First-principles data

compound & case & functional & remark & result \\
\hline
bcc W Σ9(114)[1$\bar{1}$0] symmetric tilt grain boundary containing interstitial P & phosphorus at an areal density of one atom per 0.21 nm² of interface, tensile loading normal to the interface at 0 K, transverse lattice held constant, 34-site bicrystal with a minimum width of 4.5 Å and interfaces 13 Å apart, strain based on the impurity-free bicrystal's length & DFT (r2SCAN) & - & distance between the W-W neighbours that the load stretches most (at 0% strain) 3.01 Å; radius of the largest void, to the nearest nucleus (at 0% strain) 2.1 Å \\
Rh Σ5 (001) twist GB (fcc) with Ni & solute at its minimum-energy site, area per solute 0.72 nm² & DFT (r2SCAN) & - & shortest Ni-Rh distance from the solute 2.62 Å; Bader charge of the Ni solute 0.23 e; Hirshfeld magnetic moment of the Ni solute 0.68 μB; Voronoi volume of the Ni solute 13.1 Å³ \\
gaseous IrCl3 & name: iridium trichloride & ωB97M-V//ωB97X-D3(BJ) & - & Ir 5d share of the orbital emptied by vertical ionization 68 %; Cl 3p share of the orbital emptied by vertical ionization 32 %; root-mean-square radius of the orbital emptied by vertical ionization 1.6 Å \\
gaseous IrCl2(OH) & name: dichloro(hydroxo)iridium & ωB97M-V//ωB97X-D3(BJ) & a ground state's spin is unsure & electronic energy of the triplet relative to the singlet 0.14 eV \\